{"compound": "ZrRhBi", "space_group": "F-43m", "method": "PET-OMat-S+D3(BJ) (machine-learned potential)", "cell volume per atom [Å^3/atom]": 21.6}